Mo (Im3̄m, cubic), periodically ordered alloy containing 1 Re_Mo per 16 Mo lattice sites, Mo₁₅Re (Pm-3m), neutral cell, [100] uniaxial tension with lateral and shear stresses relaxed
functional: RPBE
true tensile stress (at 12.5% tensile strain): 26.2 GPa
true tensile stress (at 13.8% tensile strain): 25.4 GPa
true tensile stress (at 15% tensile strain): 23.3 GPa

Cu (Fm3̄m, cubic), periodically ordered alloy containing 1 Ag_Cu per 16 Cu lattice sites, Cu₁₅Ag (neutral, Im-3m), loaded in tension along [110] with the transverse and shear stresses relaxed
functional: RPBE
true tensile stress (at 1% tensile strain): 1.06 GPa
true tensile stress (at 2.5% tensile strain): 2.35 GPa
true tensile stress (at 5% tensile strain): 3.55 GPa
true tensile stress (at 6.2% tensile strain): 3.85 GPa
true tensile stress (at 7.5% tensile strain): 3.95 GPa
true tensile stress (at 8.8% tensile strain): 3.80 GPa